cubic GaP, O_{P}, +1 charge state, excluding phonon scattering by free carriers | HSE06 (partly with r2SCAN force constants) + T-matrix and Boltzmann transport (remark: the same calculation in r2SCAN missed its lab check on dopants that give free carriers; the defect's scattering is probably a little low) | 300 K lattice thermal conductivity at a defect density of 1E17 cm-3 112 W m-1 K-1 | phonon heat conductivity for 1 × 10¹⁸ defects per cubic centimetre at 300 K 102 W m-1 K-1 | 300 K lattice thermal conductivity at a defect density of 1E19 cm-3 72.9 W m-1 K-1 | lattice thermal conductivity κL (300 K, 1e20 defects/cm³) 36.7 W m-1 K-1 | lattice thermal conductivity at 300 K for a defect concentration of 1 × 10²¹ cm⁻³ 14.5 W m-1 K-1
CH3OH* + F* → CH3O* + HF* step on the (111) surface of Rh | harmonic transition-state theory on RPBE//rev-vdW-DF2 | log10 of the reverse reaction rate per site in s⁻¹ at unit coverages and 300 °C 10.6
ligand-exchange pathway from WOF4 + Al(CH3)3 to WO(CH3)F3 + Al(CH3)2F in the gas phase | transition-state theory with Eckart tunneling on PBE0-D3(BJ)//ωB97X-D3(BJ) (remark: not checked against measurements; overstated, as the saddle lies below the reactants) | log10 of the high-pressure-limit rate constant (cm³ molecule⁻¹ s⁻¹) at 100 °C -10.6 | log10 of the high-pressure-limit rate constant (cm³ molecule⁻¹ s⁻¹) at 200 °C -11.5 | log10 of the high-pressure-limit rate constant (cm³ molecule⁻¹ s⁻¹) at 300 °C -12.1 | log10 of the high-pressure-limit rate constant (cm³ molecule⁻¹ s⁻¹) at 400 °C -12.4
Li2PdIn (space group F-43m) | r2SCAN+SOC + Boltzmann transport (remark: the same calculation in r2SCAN missed its lab check) | ρph(295 K) 8.42 μΩ-cm | ρph(373 K) 10.9 μΩ-cm | ρph(673 K) 20.1 μΩ-cm
am-InGaZnO4, Ga atom (bonded to 4 O; 3.14 Å from the defect) at interstitial H (charge +1; as a hydroxyl; nearest metals In at 2.5 Å, In at 2.7 Å, Ga at 2.7 Å, Ga at 2.9 Å and In at 3.1 Å) | LAK on r2SCAN geometries (remark: such values missed their lab check; a learned potential made the glass) | ⁷¹Ga quadrupolar coupling constant C_Q 12.3 MHz
a-Al2O3 with a surface OH coverage of 7.2 per nm², reaction O-H* + Ru(EtCp)2 → O-Ru(EtCp)* + EtCpH (Ru(EtCp)2 = bis(ethylcyclopentadienyl)ruthenium), 1.11 nm² surface unit cell, gas-phase pressure of 10 Pa | transition-state theory on HSE06-D3(BJ)//r2SCAN+rVV10 (remark: r2SCAN+rVV10 missed its lab check on sticking probabilities; includes a surface proton's move; one patch of a glass that a learned potential made; the slab has a lower form) | base-10 logarithm of the per-site net rate in s⁻¹ at 150 °C, assuming no competing reactions -14.8 | base-10 logarithm of the per-site net rate in s⁻¹ at 250 °C, assuming no competing reactions -12.1 | base-10 logarithm of the per-site net rate in s⁻¹ at 350 °C, assuming no competing reactions -10.5 | base-10 logarithm of the per-site net rate in s⁻¹ at 450 °C, assuming no competing reactions -9.4
Be (space group P63/mmc), slip by 1/3[2-1-10] on (0001) | DFT (r2SCAN) | slip vector magnitude 2.262 Å
TiAl3 (space group I4/mmm), dissolved Ru, rich limits set by the pure elements or spontaneous vacancies, ignoring other compounds | RPBE on r2SCAN geometries (remark: the same calculation in r2SCAN missed its lab check; this route is in doubt) | Ti-rich equilibrium activation enthalpy of diffusion via V_Al, with its most stable site as the zero of energy 2.50 eV | equilibrium Ea for Al-vacancy-assisted diffusion from the ground-state site, Al-rich 4.81 eV
SiH2I* → SiH2* + I* on Si-terminated TiSi(210) (b < c < a) | optB88-vdW//rev-vdW-DF2 (remark: not checked against measurements) | ΔE_rxn (species adsorbed separately) -0.05 eV
decomposition of NH2N* into NH2* and N* over Hf/N-terminated HfN(100) | RPBE//rev-vdW-DF2 (remark: the program warned about an electronic state) | activation barrier relative to the adsorbed reactant 0.79 eV
polar orthorhombic (Pca21) ZrO2 with Dy on 6.25% of the cation sites and compensating vacancies on 1.56% of the O sites, stress-free, one quasi-random Zr30Dy2O63 cell, single domain, axis 1 the long one and 3 along the polarization as counted from fluorite | DFT (r2SCAN) (remark: not checked against measurements) | C11 337 GPa | C22 372 GPa | C33 370 GPa | C23 124 GPa | C13 104 GPa | C12 134 GPa
Al2O3 on Si(001), O atom (bonded to 1 Si at 1.68 Å and 2 Al at 1.91 to 1.99 Å; 1.8 Å from the defect's centre; 1.2 Å into the amorphous Al2O3 from the interface) at an O vacancy (charge 0; 0.2 Å into the amorphous Al2O3 from the interface) in a stack | r2SCAN ΔSCF on HSE06 geometries (remark: atoms' shifts narrowly missed their lab check; one small model of the interface; includes a wider rearrangement of the stack) | O 1s core-level shift with respect to the mean binding energy in the interior of a-Al2O3 without the defect -0.26 eV
Si(001)-(2×1):H with a single C atom directly beneath the reaction site, reaction BH3(g) + H* → BH2* + H2(g) (exchange with a surface group; the two bonds swap partners) at a surface Si atom, 2.36 nm² surface cell | r2SCAN+rVV10 | ΔZPE of reaction (separated reactants → separated products) -0.08 eV
the reaction MoOCl4* + Si* → MoOCl3* + SiCl* on Si-terminated Mo5Si3(110) | harmonic transition-state theory on rev-vdW-DF2 (remark: this method missed its lab check on barriers) | base-10 logarithm of the per-site forward rate constant in s⁻¹ at 200 °C and unit coverages 2.8 | base-10 logarithm of the per-site forward rate constant in s⁻¹ at 300 °C and unit coverages 4.7 | base-10 logarithm of the per-site forward rate constant in s⁻¹ at 400 °C and unit coverages 6.0
dissociation of adsorbed HCHO into HCO* and H* on Si-terminated t-WSi2(112) (tetragonal) | optB88-vdW//rev-vdW-DF2 (remark: the same calculation in rev-vdW-DF2 missed its lab check) | activation barrier relative to the adsorbed reactant 1.20 eV | ETS − E(gas-phase reactant) -0.70 eV
decomposition of surface-bound CHC to surface-bound C2 and hydrogen adatom on Co(0001) | RPBE//rev-vdW-DF2 (remark: not checked against measurements) | ΔE_rxn (species adsorbed separately) 0.53 eV
LaRh2Si2 (space group I4/mmm), r2SCAN lattice parameters and atomic positions | r2SCAN+SOC + Boltzmann transport with a constant relaxation time (remark: the same calculation in r2SCAN missed its lab check on Hall coefficients for a constant mean free path; a component's sign depends on the scattering that is assumed) | initial slope dρ_H/dB of the ordinary Hall resistivity for B ∥ a at 295 K (negative if electron-like) 5.33 ×10⁻¹⁰ m³/C | 295 K low-field ordinary Hall coefficient (B along c, electrons negative, holes positive) 2.00 ×10⁻¹⁰ m³/C | ordinary RH at 295 K (low-field limit, directional average, negative if electron-like) 4.22 ×10⁻¹⁰ m³/C
antipolar o-ZrO2 (Pbca) with 3.12% Sr cation substitution compensated by 1.56% vacancies on the O sublattice, polar-phase (111) in-plane lattice, ε∥ = -3%, this phase in its lowest-energy epitaxial orientation, single quasirandom Zr31SrO63 supercell | DFT (r2SCAN) (remark: not checked against measurements) | theoretical band gap (counting any defect levels) 4.32 eV
ZrCl4 adsorbed on bare Si0.5Ge0.5(100), with buckled dimers (p(2×2)), coverage 0.82 per nm², intact | HSE06-D3//r2SCAN+rVV10 (remark: the same calculation in r2SCAN+rVV10 missed its lab check; one random arrangement of the alloy) | adsorption energy (negative if bound) -1.76 eV
a-InGaZnO (In:Ga:Zn = 4:2:3), O atom (bonded to 1 In, 1 Ga and 1 Zn at 1.82 to 2.11 Å), quenched structure 5, no defects | r2SCAN with semicore states (remark: such values missed their lab check; a learned potential made the glass) | C_Q (e²qQ/h) of ¹⁷O 6.11 MHz
dissociation of adsorbed CH2OH into CHOH* and H* on Si-terminated t-MoSi2(112) (tetragonal) | rev-vdW-DF2 (remark: the barrier may be too low, as DFT didn't follow the whole path) | TS C···H distance (bond cleavage) 1.76 Å | imaginary frequency of the transition state (magnitude, rigid slab) 696 cm⁻¹ | Q_ads^TS (Bader, net) -0.96 e | zero-point energy correction to the forward activation energy -0.15 eV
a-Ta2O5 with a surface OH coverage of 4.7 per nm², reaction O-[C4H12NSi]* + MoCl5 → O-MoCl4* + [C4H12NSi]Cl at a full inhibitor layer of bis(dimethylamino)dimethylsilane (bound by SiMe2(NMe2)2 + H* → SiC4H12N* + C2H7N; 3.1 per nm²), less one molecule per cell,, 1.27 nm² surface unit cell, gas-phase pressure of 10 Pa | transition-state theory on r2SCAN+rVV10 (remark: not checked against measurements; an unconfirmed saddle; one patch of a glass that a learned potential made; other bonds change too; the adsorbed precursor is ionized, so this holds only at about one per cell; the slab has a lower form; with estimated vibrations) | log10 A (s⁻¹), reaction from the adsorbed state, 400 °C 11.4 | log10(k/s⁻¹) from the adsorbed state at 400 °C -1.0
In(PH3)⁺ + Cl + 2e⁻ channel in electron ionization of gaseous InCl(PH3) | B2GP-PLYP-D3(BJ)//ωB97X-D3(BJ) (remark: not checked against measurements) | thermochemical threshold at 0 K 9.60 eV
H2 adsorbate on the aluminum-terminated (001) face of θ-CuAl2 | RPBE//rev-vdW-DF2 (remark: the same calculation in rev-vdW-DF2 missed its lab check) | adsorption energy E_ads (negative = bound) 0.01 eV